Computed values

r2SCAN gives Ta5Ge3 (space group I4/mcm, No. 140) a calculated band gap of 0.00 eV. Experimentally, it has a band gap of 0 eV (α, metallic, no gap).
r2SCAN gives NiUSi2 (space group Cmcm, No. 63) an E_f of -0.66 eV/atom.
HSE06 predicts that Mg2NiH4 (space group C2/m) has a calculated minimum direct band gap of 2.25 eV. Experiment gives Mg2NiH4 (low-temperature monoclinic, C2/c) a band gap of 1.68 eV (powder, resistivity and reflection).
r2SCAN gives MnLi2Cl4 (space group C2/m, No. 12) a max. atomic moment of 4.44 μ_B, a saturation magnetization of 0.00 T and an E(lowest non-FM order) − E(FM) of -1 meV per magnetic atom.
HSE06 predicts that RbClF4 (space group I4/mcm, No. 140) has a calculated band gap of 5.54 eV.
r2SCAN gives WTa2GeC (space group Cmcm, No. 63) an E_f of -0.33 eV/atom.
r2SCAN gives Y2VO8As (space group I-4m2, No. 119) an E_f of -2.96 eV/atom.
r2SCAN predicts that ScPtGa (space group Pnma) has a calculated band gap of 0.00 eV.
r2SCAN gives GaCsSi3As4 (space group Cm, No. 8) a compression modulus of 35 GPa.
r2SCAN+U gives V2KF7 (space group I4/mmm, No. 139) an atomic volume of 12.2 Å^3/atom.
r2SCAN predicts that Ir3ScB2 (space group P6/mmm, No. 191) (spin polarization neglected) has an atomic volume of 12.8 Å^3/atom.
r2SCAN gives Cu2Ir3Sr (space group P6/mmm, No. 191) an E_f of -0.13 eV/atom.
r2SCAN predicts that NiNa2P2O7 (space group P-1, No. 2) has a magnetic moment per atom of 0.00 μ_B/atom.
r2SCAN+rVV10 predicts that NbLiN2 (space group P63/mmc, No. 194) has a shear modulus G of 64 GPa and an elastic modulus (E) of 168 GPa.
r2SCAN predicts that Mn3BiSb2 (space group Cmcm) has a D_calc of 7.57 g/cm³, an energy relative to competing phases of 1 meV/atom, an E_coh per atom of 3.01 eV/atom and a density of states at the Fermi level of 0.41 per eV per atom.
r2SCAN predicts that AgTeF6 (space group Fm-3m, No. 225) has an atomic volume of 19.9 Å^3/atom.